With r2SCAN meta-GGA, we obtain for BaTaF7 (P21/m, #11) an electronic band gap at the r2SCAN level without SOC of 6.38 eV.